HISS predicts that Pd on Zr's site in monoclinic ZrO2 (space group P21/c) (net spin 0 μB at charge -2 and 1 μB at charge -3) (remark: the host also self-traps holes; from an extrapolated curve; such barriers missed their lab check, and real ones can be far lower) has a classical thermal barrier for hole capture from the 1D configuration-coordinate model, starting charge state -3 of 2.09 eV.
HISS gives the v<sub>In</sub>-Ga<sub>In</sub> complex in cubic indium sesquioxide (on the In site with 6 O neighbours at a mean 2.19 Å and the In site with 6 O neighbours at a mean 2.19 Å, net spin 1 μB at charge -2 and 0 μB at charge -3, in a metastable form at charge -3) (remark: one charge is never the lowest (negative U); the host also self-traps holes; from an extrapolated curve; such barriers missed their lab check, and real ones can be far lower) a classical thermal barrier for hole capture from the 1D configuration-coordinate model, starting charge state -3 of 0.32 eV.
HISS predicts that Pd on Ti's site in rutile TiO2 (space group P42/mnm) (net spin 1 μB at charge +1 and 0 μB at charge 0) (remark: the same atoms are lower as another defect; depends on the cell's size; the host also self-traps holes; from an extrapolated curve; such barriers missed their lab check, and real ones can be far lower) has a classical thermal barrier for hole capture from the 1D configuration-coordinate model, starting charge state 0 of 0.05 eV and a Marcus-theory energy barrier to hole capture, initial charge 0 of 0.04 eV.
DD-r²SCAN predicts that the v<sub>Te</sub> defect in zinc telluride (ZnTe) (net spin 0 μB at charge +2 and 1 μB at charge +1) (remark: one charge is never the lowest (negative U); one vibration describes it poorly; from an extrapolated curve; such barriers missed their lab check, and real ones can be far lower) has a classical activation energy for electron capture at charge +2, from the CC diagram of 0.11 eV and a classical thermal barrier for hole capture from the 1D configuration-coordinate model, starting charge state +1 of 0.12 eV.
HSE06 hybrid DFT gives the H<sub>i</sub>-Mg<sub>Ga</sub> complex in gallium(III) arsenide (GaAs) (net spin 1 μB at charge -1 and 0 μB at charge -2, in a metastable form at charge -1) (remark: one charge is never the lowest (negative U); the pair isn't bound at some charges; depends on the cell's size; such barriers missed their lab check, and real ones can be far lower) a classical activation energy for electron capture at charge -1, from the CC diagram of 0.60 eV.
r2SCAN meta-GGA gives the Ru<sub>Zn</sub> defect in zinc(II) oxide (ZnO) (net spin 0 μB at charge +2 and 1 μB at charge +1, in a metastable form at charge +1) (remark: a lower electronic state was found; such barriers missed their lab check, and real ones can be far lower) a classical thermal barrier for hole capture from the 1D configuration-coordinate model, starting charge state +1 of 0.00 eV.
HISS predicts that the v<sub>O</sub> defect in magnesia (MgO) (net spin 1 μB at charge +1 and 0 μB at charge 0) (remark: such barriers missed their lab check, and real ones can be far lower) has a classical activation energy for electron capture at charge +1, from the CC diagram of 0.88 eV, a Marcus activation energy for electron capture by the defect in charge state +1 of 0.78 eV, a classical thermal barrier for hole capture from the 1D configuration-coordinate model, starting charge state 0 of 2.07 eV and a Marcus-theory energy barrier to hole capture, initial charge 0 of 2.02 eV.
HISS predicts that the Au<sub>Cd</sub> defect in cadmium(II) telluride (CdTe) (net spin 1 μB at charge 0 and 0 μB at charge -1) (remark: from an extrapolated curve; such barriers missed their lab check, and real ones can be far lower) has a classical thermal barrier for hole capture from the 1D configuration-coordinate model, starting charge state -1 of 0.13 eV.
HISS gives the P<sub>Si</sub>-C<sub>Si</sub> complex in 4H-carborundum (on the quasi-cubic site of Si and the quasi-cubic site of Si, net spin 0 μB at charge +1 and 1 μB at charge 0) (remark: one charge is never the lowest (negative U); from an extrapolated curve; such barriers missed their lab check, and real ones can be far lower) a classical activation energy for electron capture at charge +1, from the CC diagram of 0.33 eV, a Marcus activation energy for electron capture by the defect in charge state +1 of 0.16 eV and a Marcus-theory energy barrier to hole capture, initial charge 0 of 0.64 eV.
HISS predicts that vanadium substituting for Sn in rutile stannic oxide (net spin 0 μB at charge +1 and 1 μB at charge 0) (remark: such barriers missed their lab check, and real ones can be far lower) has a classical activation energy for electron capture at charge +1, from the CC diagram of 0.35 eV, a Marcus activation energy for electron capture by the defect in charge state +1 of 0.56 eV, a classical thermal barrier for hole capture from the 1D configuration-coordinate model, starting charge state 0 of 0.01 eV and a Marcus-theory energy barrier to hole capture, initial charge 0 of 0.00 eV.
HISS predicts that the S<sub>O</sub> defect in beta-gallia (space group C2/m) (on the O site with 3 Ga neighbours at a mean 1.91 Å, net spin 1 μB at charge +3 and 0 μB at charge +2) (remark: one charge is never the lowest (negative U); such barriers missed their lab check, and real ones can be far lower) has a classical activation energy for electron capture at charge +3, from the CC diagram of 1.71 eV and a Marcus activation energy for electron capture by the defect in charge state +3 of 1.80 eV.
r2SCAN meta-GGA predicts that the N<sub>O</sub> defect in A-type lanthanum(III) oxide (net spin 1 μB at charge 0 and 0 μB at charge -1) (remark: the host also self-traps holes; such barriers missed their lab check, and real ones can be far lower) has a classical thermal barrier for hole capture from the 1D configuration-coordinate model, starting charge state -1 of 0.23 eV and a Marcus-theory energy barrier to hole capture, initial charge -1 of 0.20 eV.
r2SCAN meta-GGA predicts that the Ta<sub>Hf</sub>-N<sub>O</sub> complex in baddeleyite-type hafnium dioxide (on the O site with 3 Hf neighbours at a mean 2.08 Å, net spin 1 μB at charge +3 and 0 μB at charge +2, in a metastable form at charge +3) (remark: one charge is never the lowest (negative U); the pair isn't bound at some charges; the host also self-traps holes; from an extrapolated curve; such barriers missed their lab check, and real ones can be far lower) has a classical thermal barrier for hole capture from the 1D configuration-coordinate model, starting charge state +2 of 0.06 eV and a Marcus-theory energy barrier to hole capture, initial charge +2 of 0.07 eV.
r2SCAN meta-GGA gives the H<sub>i</sub>-Be<sub>Al</sub> complex in aluminium nitride (AlN) (net spin 1 μB at charge -1 and 0 μB at charge -2) (remark: one charge is never the lowest (negative U); the pair isn't bound at some charges; from an extrapolated curve; such barriers missed their lab check, and real ones can be far lower) a classical thermal barrier for hole capture from the 1D configuration-coordinate model, starting charge state -2 of 0.76 eV.
r2SCAN meta-GGA gives the v<sub>Ga</sub>-P<sub>N</sub> complex in gallium(III) nitride (GaN) (net spin 1 μB at charge -2 and 0 μB at charge -3) (remark: the same atoms are lower as another defect; one charge would lose its carrier to a band; such barriers missed their lab check, and real ones can be far lower) a classical activation energy for electron capture at charge -2, from the CC diagram of 0.14 eV, a Marcus activation energy for electron capture by the defect in charge state -2 of 0.14 eV and a Marcus-theory energy barrier to hole capture, initial charge -3 of 2.46 eV.
r2SCAN meta-GGA predicts that the C<sub>Al</sub> defect in alpha-aluminium oxide (space group R-3c) (net spin 2 μB at charge +3 and 1 μB at charge +2) (remark: one charge would lose its carrier to a band; such barriers missed their lab check, and real ones can be far lower) has a classical thermal barrier for hole capture from the 1D configuration-coordinate model, starting charge state +2 of 0.38 eV.